DFT results

r2SCAN meta-GGA gives a Mn_Sc center in hexagonal Sc3PtGa2Al3 (P-62m, No. 189) (1 in 9) a D(E) averaged from about 0.4 eV below to about 0.4 eV above EF of 0.263 states/eV per atom, a spin polarization P close to the Fermi level of 8.57 %, a total spin magnetic moment of the cell of 4.518 Bohr magnetons and a maximum site-projected spin moment of 4.251 Bohr magnetons.